{"formula": "BeIn2At4", "sg": "Fddd, #70", "xc": "r²SCAN+rVV10", "magnetic moment per atom [Bohr magnetons per atom]": 0.00}
{"formula": "RbBSe3", "sg": "P21/c", "xc": "r²SCAN+rVV10", "magnetic moment per atom [Bohr magnetons per atom]": 0.00}
{"formula": "MnCoPt2", "sg": "P4/mmm", "xc": "r²SCAN+rVV10", "magnetic moment per atom [Bohr magnetons per atom]": 0.00}
{"formula": "CsLi2NbSe4", "sg": "P-42m, #111", "xc": "DFT-HSE06", "magnetic moment per atom [Bohr magnetons per atom]": 0.00}
{"formula": "Rb2FeCl6", "sg": "Fm-3m", "xc": "r²SCAN+U+rVV10", "magnetic moment per atom [Bohr magnetons per atom]": 0.44}
{"formula": "Hf2N2S", "sg": "P6_3/mmc, #194", "xc": "DFT-r2SCAN", "magnetic moment per atom [Bohr magnetons per atom]": 0.00}
{"formula": "LiNi2ZnH6", "sg": "R3", "xc": "DFT-r2SCAN", "magnetic moment per atom [Bohr magnetons per atom]": 0.00}
{"formula": "Nd3CNCl2", "sg": "R3m", "xc": "r²SCAN+rVV10", "remark": "4f moments left out", "magnetic moment per atom [Bohr magnetons per atom]": 0.00}